Computed values

At the DFT (LDA) level, Co4HfZrSi4 in Cmmm (remark: doubtful: it includes the strain energy of another functional's geometry) shows an energy relative to the composition-weighted average of Co2HfSi2 and Co2ZrSi2 in their I4/mmm forms of 0.209 meV/atom.